First-principles data

the calcium aluminum antimonide Ca2AlSb (#38) was studied in DFT (PBEsol), where its density of states within about 0.2 eV of the Fermi energy equals 0.704 states/eV per atom and its mean carrier speed at the Fermi energy equals 3.262 10⁵ m/s.
Within DFT (r2SCAN), Sr5Si3 (I4/mcm) (remark: doubtful) is found to have a density of states within about 0.4 eV of the Fermi energy of 0.393 states/eV per atom.